Simulation summary

* chalcopyrite CuAlSe₂ (I-42d), point defect C_Se, with 5% carbon: DFT (r2SCAN) lattice parameter a 5.550 Å, c lattice constant 10.92 Å, avg. dopant–NN distance (4 neighbors) 1.931 Å, per-atom volume change ΔV/V_0 -2.735 %
* Ti₃AlC (R-3m), point defect Nb_Al, 1 in every 7 substituted: DFT (r2SCAN) lattice parameter a 5.910 Å, c lattice constant 7.245 Å, avg. dopant–NN distance (12 neighbors) 2.951 Å, per-atom volume change ΔV/V_0 0.964 %
* Fe₄Co₃Ni₉ (P-4m2): PBEsol+DMFT largest persistent d-electron local moment in the paramagnet 2.537 μ_B, largest instantaneous d-shell magnetic moment 2.749 μ_B
* Ti₂Se₃ (R-3c), (11-20) surface, 12.5 Å thick film: DFT (r2SCAN) average nearest-neighbor distance 2.504 Å, separation of the film's two opposite outermost atomic planes 11.81 Å, shortest interatomic contact 2.416 Å